Within DFT-r2SCAN, an extra Sn atom in phosphosilicate glass with one P to eight Si (defect charge 0, energetically preferred site of each cell, arithmetic mean over cells) (remark: this method missed its lab check; the glass is a bond-switching model) is found to have a nearest-neighbour distance from Sn of 2.03 Å. Zn on Al's site next to Zn on Al's site in wurtzite AlN (space group P63mc) (in its lowest form at each charge) was studied in DFT-HSE06 (remark: not checked against measurements), where its formation enthalpy change ΔHf of the defect (q = -1, EF = E_VBM) at -1.5% hydrostatic volumetric strain equals 155 meV, its formation enthalpy change ΔHf of the defect (q = -1, EF = E_VBM) at +1.5% hydrostatic volumetric strain equals -155 meV, its change in defect formation energy at -2% biaxial strain in the (001) plane for charge state -1, with the Fermi level at the VBM equals 526 meV, its change in defect formation energy at +2% biaxial strain in the (001) plane for charge state -1, with the Fermi level at the VBM equals -575 meV, its formation enthalpy change of the defect in charge state -1 with uniaxial loading along [100] to -1% strain, preferred orientation, Fermi energy at the valence-band edge equals 98 meV and its formation enthalpy change of the defect in charge state -1 with uniaxial loading along [100] to +1% strain, preferred orientation, Fermi energy at the valence-band edge equals -108 meV. An O atom (bonded to 2 In, 1 Ga and 1 Zn; 3.47 Å from the defect) at an O vacancy (charge 0; the missing O was bonded to 2 In and 1 Ga; nearest metals In at 1.6 Å, Ga at 1.7 Å, In at 2.4 Å, Zn at 3.3 Å and In at 3.6 Å) in amorphous In-Ga-Zn oxide (In:Ga:Zn = 5:1:6) was studied in HSE06 on r2SCAN geometries (remark: such values missed their lab check; a learned potential made the glass; it may ionize in a larger cell), where its ¹⁷O NMR quadrupolar coupling parameter C_Q equals 1.98 MHz. a (Ga2Al)≡N• dangling bond near the Si3N4/polar Al0.25Ga0.75N interfaces (0.9 Å into the Al0.25Ga0.75N from interface 2, the N face, (000-1), of Al0.25Ga0.75N against Si3N4, total charge 0, reaction: N-H + H′2 → N-H′ + HH′) was studied in DFT-r2SCAN (remark: one path at one site in one model; not checked against measurements), where its E_rel of the initial state (ref. charge-neutral passivated site alone and free H2) equals 0.14 eV, its transition state (TS) energy with the non-interacting neutral passivated defect and H2 gas molecule as the reference equals 2.22 eV and its final-state energy EFS measured from the neutral passivated site and gas-phase H2 at infinite separation equals 0.14 eV. Within DFT-r2SCAN, molecular O2 at an interstitial site in a-In-Ga-O (In:Ga atomic ratio 1:5) (located by a void, where at net charge 0 it sits as triplet molecular O2, one end forming a 2.55 Å In–O bond and the other O free of metal bonds, electron chemical potential at the CBM, referred to gaseous O2) (remark: a learned potential made the glass; not checked against measurements, and a related check on crystals missed; without dispersion; one site in one model; includes a lasting rearrangement of the glass) is found to have a defect formation energy, q = 0 of 1.10 eV. Within DFT-HSE06, (V_O + S) near the interface of β-Ga2O3(-201) with overlying amorphous Al2O3 (depth in a-Al2O3 = 1.1 Å, relative to interface 1) (remark: one site in one model; a lower structure may be missing; includes a wider rearrangement of the stack; not checked against measurements) is found to have a sulfur binding energy (positive when bound, relative to the free atom) for a charge-conserving reaction at q = +2 of 2.21 eV. Within LAK on r2SCAN geometries, N-substituted InP (F-43m, 3.12% N occupancy on the P site, 6.1×10²⁰ cm⁻³) (ordered neutral dopants, r2SCAN+rVV10 lattice parameters of the pristine host, spin-orbit coupling neglected) (remark: not checked against measurements) is found to have a number of delocalized host-band carriers per dopant atom of 0.00. Within rev-vdW-DF2, the band of the rock of NH2 bonded to Si (3 modes per cell) at the reacting site before the step N-H* + Hf(NMe2)4 → N-Hf(NMe2)3* + HNMe2 on amorphous Si3N4 with 4.3 NH2 and 4.3 NH per nm² (1.2 nm² cell) (remark: not checked against measurements; one small patch, and a learned potential made the glass) is found to have an IR band intensity per simulation cell (electric field along the surface normal) of 6.2 km/mol.